{"compound": "bare (0001)-oriented ruthenium surface", "system": "O atom (bonded to 3 Ru of the surface) of reacted N2O (split into N2 (on Ru) and O (on Ru)), coverage = 0.99/nm2", "method": "RPBE ΔSCF on r²SCAN+rVV10 geometries", "remark": "other products may be lower", "O 1s binding energy (referenced to the Fermi level, calibrated to one measured line) [eV]": 530.45}
{"compound": "gaseous In(hmds)", "system": "name: (bis(trimethylsilyl)amido)indium", "method": "ωB97M-V//ωB97X-D3(BJ)", "energy change on structural relaxation of the cation after vertical ionization [eV]": -0.50, "energy change of the anion on relaxation from the neutral geometry [eV]": -0.19}
{"compound": "CuAl2", "space_group": "I4/mcm", "system": "C-O pair (interstitial C and interstitial O), θ phase structure, 96-site supercell", "method": "r²SCAN", "remark": "not checked against measurements; only an order of magnitude, with no vibrational entropy", "log₁₀ K_pair at 100 °C (dilute-limit equilibrium ratio of pair concentration to the product of isolated-solute concentrations, all per host atom)": 2.7, "log₁₀ K_pair at 400 °C (dilute-limit equilibrium ratio of pair concentration to the product of isolated-solute concentrations, all per host atom)": 2.0}
{"compound": "monoclinic P21/c HfO2 with 6.25% Sc substitution on the cation sublattice and, on the O sublattice, 1.56% charge-compensating plus 1.56% uncompensated vacancies", "system": "0 GPa, Hf30Sc2O62 quasirandom supercell, single configuration", "method": "DFT-LDA", "remark": "not checked against measurements", "energy relative to the polar o-phase (Pca2_1) [meV per formula unit]": -43.3}
{"compound": "gas-phase dissociation GaMe2(OSiH3) → GaMe2 + SiH3O", "method": "PBE0-D3(BJ)//ωB97X-D3(BJ)", "remark": "not checked against measurements", "BDE(0 K) [eV]": 4.73}
{"compound": "Al2Ti", "space_group": "Cmmm", "system": "ideal stoichiometry, b axis longer than a axis", "method": "r²SCAN + transition-state theory with r²SCAN vibrations", "remark": "this method missed its lab check on diffusion in compounds; uses lower magnetic states in which it wasn't relaxed; a lower path may exist", "E_a(Ti, ∥ c, 300 °C) for net transport, non-tracer [eV]": 4.21, "log10 of the mass-transport (non-tracer) diffusion coefficient of Ti along the c axis in cm²/s at 100 °C": -57.0, "log10 of the mass-transport (non-tracer) diffusion coefficient of Ti along the c axis in cm²/s at 300 °C": -37.2, "log10 of the mass-transport (non-tracer) diffusion coefficient of Ti along the c axis in cm²/s at 400 °C": -31.7, "frequency factor D_0 for net transport of titanium along c, as distinct from tracer diffusion [cm²/s]": 0.6, "activation volume of the non-tracer, net-transport diffusivity of Ti in the [001] direction [atomic volumes]": 1.06}
{"compound": "transition state for the abstraction channel leading to SiBr3 + SiH3Br in the gas-phase reaction of SiBr4 with SiH3", "system": "doublet PES", "method": "ωB97X-D3(BJ)", "length of the Si-Br bond being cleaved [Å]": 2.40, "Mayer bond order of the breaking Si–Br bond": 0.87, "Si-Br distance (forming bond) [Å]": 2.57, "Mayer bond index for the forming Si-Br bond": 0.56}
{"compound": "beta-trisilicon tetranitride", "space_group": "P63/m", "system": "C interstitial (C_i), charge +1, spin 1/2, about C1 symmetry, nucleus: N with 3 Si at 1.71 to 1.73 Å, 2.77 Å from the atom with the most spin", "method": "PBEsol on HSE06 geometries", "isotropic part of the nitrogen-14 hyperfine tensor [MHz]": 5.71, "¹⁴N anisotropic hyperfine constant b (A∥ = a + 2b) [MHz]": 1.33, "quadrupolar coupling constant C_Q for nitrogen-14 [MHz]": -1.91, "integrated spin magnetization in the atom's Voronoi volume [electrons]": 0.026}
{"compound": "Si(001)-(2×1):H surface (termination intact outside the sites involved)", "system": "band of the rock of CH3 bonded to Ge (2 modes per cell) at the reacting site after the step SiH3CH3(g) → SiH3* + CH3* (at the two atoms of one dimer (bare Ge and bare Ge)), slab model with a cell area of 2.4 nm²", "method": "r²SCAN+rVV10", "remark": "not checked against measurements; this method's intensities are noisy on Si and Ge, and weak ones by twofold or more; the product may have lower forms", "infrared band strength per cell for out-of-plane polarisation [km/mol]": 0.3}
{"compound": "hexagonal moly disilicide", "system": "Ag interstitial (Ag_i)", "method": "HSE", "remark": "an unsure finite-size correction; a charge may not be stable; a lower state may be missing; less sure for a partly filled d or f shell; this method missed its lab check", "ε(+1/-1) − E_v [eV]": 0.47, "E_c − ε(+1/-1) [eV]": 0.07}
{"compound": "gaseous Mo(CH3N(CH3)NH)Cl4", "method": "ωB97X-D3(BJ)", "dipole moment [D]": 8.40}
{"compound": "single Ne atom interacting with a perfect free-standing monolayer of 1H-TaS2", "system": "in its well within the opening", "method": "rev-vdW-DF2", "perpendicular distance to the sheet mid-plane [Å]": 0.00, "partial charge on Ne (Bader) [e]": -0.10, "minimum interatomic distance d_min between guest neon and the sheet's tantalum [Å]": 2.17, "pore expansion (mean in-plane displacement of the nearest atoms away from the guest) [Å]": 0.25, "maximal single-atom displacement in the host sheet [Å]": 0.26, "total magnetic moment [μ_B]": 0.00}
{"compound": "alpha-tungsten silicide", "system": "(111) surface orientation, in-plane transport direction orthogonal to [1-10], no grain boundaries, purely diffuse surface scattering", "method": "r²SCAN + a Boltzmann size-effect model", "remark": "not checked against measurements; its bulk resistivity comes from a calculation that missed its lab check", "thin-film resistivity at 295 K and 5 nm thickness [μΩ cm]": 43.4, "thin-film resistivity at 295 K and 10 nm thickness [μΩ cm]": 27.7, "thin-film resistivity at 295 K and 20 nm thickness [μΩ cm]": 18.8}
{"compound": "surface of amorphous InGaZnO4, initially clean, with HF adsorbed at an areal density of 12.0 nm⁻²", "system": "in-plane supercell area: 1.16 nm2", "method": "r²SCAN+rVV10", "remark": "a rebuilt layer, which a real surface needn't reach; from a provisional projection; one patch of a glass that a learned potential made", "baseline mean ICOHP per surviving Zn–O back bond, prior to modification, surface Zn that goes on to bond 2 added F [eV]": -2.16, "back-bond strength as mean ICOHP after modification, intact Zn–O bonds of surface Zn bonded to 2 added F [eV]": -1.46}
{"compound": "SrPdAs", "space_group": "P63/mmc", "system": "r2SCAN-relaxed structure", "method": "LAK", "mean Fermi velocity v_F [×10⁵ m/s]": 8.14}
{"compound": "4-layer stack of BN in Ab Ca Bc Cb stacking", "system": "atomic planes listed from the bottom, A/B/C for anions and a/b/c for cations", "method": "r²SCAN+rVV10", "remark": "not checked against measurements", "valence band edge vs. the vacuum level above the top surface (at 0.95 of the way along Γ→K) [eV]": -6.094, "share of the VBM partial charge density in layer 1 from the bottom [%]": 0.00, "share of the VBM partial charge density in layer 2 from the bottom [%]": 1, "share of the VBM partial charge density in layer 3 from the bottom [%]": 38, "share of the VBM partial charge density in layer 4 from the bottom [%]": 61, "conduction band edge at M with respect to the vacuum level above the slab [eV]": -1.280}
{"compound": "amorphous 2:1:2 indium-gallium-zinc oxide", "system": "O atom (bonded to 3 In; to 3 In and 1 Ga without the defect; 3.32 Å from the defect) at an O vacancy holding one H (charge -1; as H on metal; the missing O was bonded to 3 In and 1 Ga; nearest metals Ga at 1.6 Å, In at 2.2 Å, In at 2.4 Å, In at 2.5 Å and Ga at 3.4 Å)", "method": "r²SCAN", "remark": "such values missed their lab check; a learned potential made the glass; it may ionize in a larger cell; metals trap two of the electrons, and in HSE06 such forms are almost never as stable as charge +1; includes a lasting rearrangement of the glass", "nuclear quadrupole coupling constant C_Q of ¹⁷O [MHz]": 5.03, "quadrupole asymmetry parameter η": 0.13}
{"compound": "Zn+Ti co-substituted AlN in the zinc blende structure (cation site fractions: Zn 16.7%, Ti 16.7%)", "system": "0 GPa, Al32Zn8Ti8N48 quasirandom supercell, single configuration", "method": "r²SCAN", "remark": "not checked against measurements", "ΔE relative to wurtzite [meV per formula unit]": 21.9}
{"compound": "slab of GaN with Si3N4-covered polar faces", "system": "Si atom (bonded to 3 N at 1.68 to 1.73 Å and 1 Si at 2.30 Å; 2.0 Å from the defect's centre; 5.1 Å into the amorphous Si3N4 from the interface at the N face (000-1) of GaN) at an N vacancy (charge 0; spin moment 1 μB; 5.1 Å into the amorphous Si3N4 from the interface at the Ga face (0001) of GaN) in a stack", "method": "PBEsol ΔSCF on HSE06 geometries", "remark": "atoms' shifts narrowly missed their lab check; one small model of the interface; the mean of any spin-split line; includes a wider rearrangement of the stack; atoms move off their sites; the frozen core made Si's shifts 12% too large in test molecules", "Si 2p CLS vs. the same atom with the defect absent [eV]": -1.05}
{"compound": "monoclinic (P21/c) Hf0.5Zr0.5O2 with Sc on 12.5% of the cation sites and Ta on 12.5% of the cation sites", "system": "stress-free, one quasi-random Hf12Zr12Sc4Ta4O64 cell", "method": "HSE06 on r²SCAN+rVV10 geometries", "remark": "not checked against measurements", "highest occupied energy level vs. that of the polar Pca2_1 polymorph, aligned on the anions [eV]": 0.01, "conduction band edge relative to that of the polar Pca21 phase, with levels aligned at the anions [eV]": -0.22}
{"compound": "(Na, B)-codoped w-ZnO with Na on 4.17% and B on 4.17% of cation sites", "system": "unstressed single-domain crystal, disorder represented by a single Zn44Na2B2O48 quasirandom cell", "method": "GGA-PBEsol", "remark": "the same calculation in r2SCAN+rVV10 missed its lab check", "d33 [pm/V]": 10.9, "d31 [pm/V]": -5.5, "d15 [pm/V]": -13.0, "film piezoelectric modulus d33,f under substrate clamping, along c [pm/V]": 5.48}
{"compound": "hydroxylated m-HfO2(001) slab with 7.6 bridge-bonded OH per nm² of surface", "system": "adsorbed product of the step O-H* + HfCl4 → O-HfCl3* + HCl, coverage = 0.95/nm2", "method": "r²SCAN on r²SCAN+rVV10 geometries", "remark": "the product may have lower forms", "adsorbate-induced vacuum level shift relative to the adsorbate-free surface [eV]": 1.06}
{"compound": "individual Rh adatom on the (100) face of rhodium", "method": "r²SCAN+rVV10", "remark": "this method missed its lab check on metal adatoms; the program warned about an electronic state", "adsorption energy relative to the free atom (negative = bound) [eV]": -4.967}
{"compound": "aqueous-phase Ge–H bond breaking by the HF2⁻ ion in GeH(GeH3)2-H (a molecular model of germanium)", "system": "1 M etchant, +3 explicit H2O, direct reaction, no adduct formed", "method": "PBE0-D3(BJ)/SMD//B3LYP-D4", "remark": "this method missed its lab check; the change with temperature is unreliable; ωB97M-V's barriers for Ge and SiGe are far above those from measured etch rates", "log10 of the Eyring rate constant per bond (s⁻¹) at 80 °C and 1 M etchant": -8.5}
{"compound": "Zn substituting for Al at the 180° domain wall on (11-20) in wurtzite AlN", "system": "armchair IDB, q = -1, 1 defect per 107 Å² of wall, rigid planar wall motion", "method": "HSE06 on r²SCAN+rVV10 geometries", "remark": "not checked against measurements; uncorrected for its images' field, which can attract the wall", "activation energy of the single wall step that crosses the defect, taken in the easier direction [eV]": 1.945, "energy barrier for the DW to step through the point defect, hard direction of motion [eV]": 1.945, "overall DW propagation barrier across the defect site (easier direction) [eV]": 2.091, "E_a for domain-wall motion past the defect (overall, hard direction) [eV]": 2.091}
{"compound": "Sc4Rh7Ge6", "space_group": "Im-3m", "system": "r2SCAN structure", "method": "PBEsol + Boltzmann transport with a constant mean free path", "remark": "not checked against measurements", "orbital MR (B ⊥ I, Bλ = 100 T nm, three-axis average) [%]": 2.6, "orbital MR (B ⊥ I, Bλ = 1000 T nm, three-axis average) [%]": 55, "longitudinal orbital magnetoresistance Δρ/ρ at Bℓ = 100 T nm, averaged over three axes [%]": 1.4, "longitudinal orbital magnetoresistance Δρ/ρ at Bℓ = 1000 T nm, averaged over three axes [%]": 19}
{"compound": "thermal ALD of Al3Ta on Al-terminated Al3Ta(110) using Ta(CH3)3Cl2, AlI3 and H2 in sequence", "system": "doses: 10 Pa for 2 s then 100 Pa for 10 s then 100 Pa for 10 s, with 5 s purges", "method": "a mean-field microkinetic model on rev-vdW-DF2 (worse than guessing on published processes)", "remark": "this model missed its lab check; growth from the precursor alone may be false; the model has no sink for the precursor's carbon, so any that stays limits growth; saturation is unsure, as dense layers rebuild the surface; no growth of Al3Ta, with solid TaC favoured; that may be false, as this functional puts deposition too far uphill; a gap in growth may be false, as a full layer can jam in the model", "net growth per cycle (GPC) of Al at 300 °C [atoms/nm²]": 0.00, "net growth per cycle (GPC) of Ta at 300 °C [atoms/nm²]": 0.015}
{"compound": "a Si dangling bond (backed by three O) near the interface of SiO2 on the polar faces of 4H-SiC", "system": "4.6 Å into the amorphous SiO2 from interface 1, the Si face, (0001), of 4H-SiC against SiO2, total charge 0, reaction: Si-H → bare Si + H on a nearby anion", "method": "r²SCAN", "remark": "one path at one site in one model; only H's modes are counted; the same calculation in HSE06 missed its lab check", "ΔE_ZPE‡ (forward, H) [eV]": -0.077, "zero-point correction to the forward migration or reaction barrier for ²H [eV]": -0.055, "ZPE(transition state) − ZPE(final state) for hydrogen [eV]": -0.135, "zero-point contribution to the barrier of the back reaction with deuterium [eV]": -0.096, "zero-point energy of the products minus that of the reactants, with hydrogen [eV]": 0.058, "ZPE correction to ΔE_rxn with D in place of H [eV]": 0.041}
{"compound": "diffusion of fluorine along the Σ3 (111)[1-10] symmetrical tilt grain boundary in body-centered cubic molybdenum", "method": "GGA-PBEsol", "remark": "the same calculation in r2SCAN missed its lab check", "fluorine interstitial migration energy in the [1-10] direction [eV]": 0.88, "fluorine interstitial migration energy in the [11-2] direction [eV]": 0.88}
{"compound": "Al3Ti", "space_group": "I4/mmm", "system": "chlorine substituting for aluminum, Al(4d) site in the D0_22 phase", "method": "RPBE", "remark": "not checked against measurements", "formation energy above that of the most favorable Cl site, at the Al-rich extreme where the formation energy of a native defect falls to zero [eV]": 0.95, "formation energy above that of the most favorable Cl site, at the Ti-rich extreme where the formation energy of a native defect falls to zero [eV]": 0.40, "ΔE_f relative to the most stable Cl site (midpoint chemical potentials) [eV]": 0.40}
{"compound": "Ca–Sb pair (neutral atoms, isolated)", "system": "most stable electronic state found", "method": "scalar-relativistic r²SCAN", "gap from the lowest to the next electron configuration found with the atoms 0.25 Å apart [eV]": 0.53, "gap from the lowest to the next electron configuration found with the atoms 0.4 Å apart [eV]": 0.21, "gap from the lowest to the next electron configuration found with the atoms 0.45 Å apart [eV]": 0.27, "gap from the lowest to the next electron configuration found with the atoms 0.5 Å apart [eV]": 0.43, "gap from the lowest to the next electron configuration found with the atoms 0.6 Å apart [eV]": 0.30, "gap from the lowest to the next electron configuration found with the atoms 0.8 Å apart [eV]": 0.38}
{"compound": "amorphous In-Ga-Zn oxide (In:Ga:Zn = 1:1:2)", "system": "12 O atoms (those within 4 Å of the defect) at an O vacancy holding one H (charge -1; as H on metal; the missing O was bonded to 1 In and 2 Zn; nearest metals Zn at 1.9 Å, Zn at 2.3 Å, Zn at 2.9 Å, In at 2.9 Å and Zn at 3.3 Å)", "method": "r²SCAN", "remark": "not checked against measurements; a learned potential made the glass; it may ionize in a larger cell; metals trap two of the electrons, and in HSE06 such forms are almost never as stable as charge +1; includes a lasting rearrangement of the glass; without the cell's charged background, about 0.2 eV higher per unit of positive charge", "mean O 1s binding energy shift in the initial-state approximation, relative to the same atoms without the defect [eV]": 0.12}